DFT results

Crystal & Case & Theory & Length of the new Si-F bond in the product [Å] & Length of the new O-H bond in the product (shorter of two) [Å] & Length of the new O-H bond in the product (longer of two) [Å] \\
\hline
α-cristobalite SiO2(101) with 4.9 single silanols per nm² & etch step (*O)3SiF + HF(g) → (*O)2SiF2 + *OH (HF breaking the Si-O back bond, with a neighbouring group of the surface as the proton's relay), 1.63 nm² cell & r²SCAN+rVV10 & 1.58 & 0.96 & 0.96 \\